Calculated properties

PBEsol+DMFT at 600 K with a fixed double counting, paramagnetic gives Al₁₆Co₂Fe₂MgNb₃ (#123) (double counting: fixed, bands: pbesol, kelvin: 600) a PM-state E_gap (DMFT) of 0.0 eV, a m*/m_DFT from DMFT of 1.24, a linear specific-heat coefficient γ (DMFT, per f.u.) of 27.1 mJ/(mol K²), a maximum single-axis long-lived local moment of the paramagnetic phase from DMFT of 0.29 Bohr magnetons and a largest DMFT instantaneous local moment m_inst along the spin quantisation axis of 1.70 Bohr magnetons.